First-principles data

Compound & Symmetry & Case & Method & Result \\
\hline
Fe$_{3}$MnHf$_{4}$ & P4/mmm & - & DFT (PBEsol) & unit-cell edge length a 3.101 Å; c-axis length 12.43 Å; ρ$_{calc}$ 13.01 g/cm^3; average nearest-neighbor distance 2.677 Å; average distance d$_{avg}$ from Hf to the 8 nearest atoms 2.687 Å \\
SrMg2Sn2 & I4/mmm & - & r2SCAN meta-GGA & unit-cell edge length a 4.763 Å; c-axis length 12.38 Å; ρ$_{calc}$ 4.418 g/cm^3; average nearest-neighbor distance 3.046 Å; average distance d$_{avg}$ from Sn to the 5 nearest atoms 2.896 Å \\
RhAuS$_{2}$ & P2/c & - & DFT (PBEsol) & unit-cell edge length a 6.756 Å; cell length b 3.527 Å; c-axis length 6.111 Å; ρ$_{calc}$ 8.396 g/cm^3; average nearest-neighbor distance 2.314 Å; conventional unit cell angle β 98.61 ° \\
Po2Bi2S & - & sheet, two layers, parallel, Po over Po & HSE06+D3 & unit-cell edge length a 4.283 Å; average nearest-neighbor distance 3.038 Å; out-of-plane distance between the outermost atoms 18.13 Å; spacing d between monolayer centers in the bilayer 11.02 Å \\